First-principles data

- (110) Mg₃Ba surface (space group Fm3̄m, No. 225), film 5.5 angstroms in thickness: TM work function 2.52 eV
- (112̄0) Pd₃Co₃Fe₂ surface (space group P3m1, No. 156), film 5.3 angstroms in thickness: DFT-PBEsol density of states within about 0.2 eV of the Fermi level 1.032 states/eV per atom, spin polarisation near the Fermi level -69.47 %, largest spin moment on one atom 2.962 μB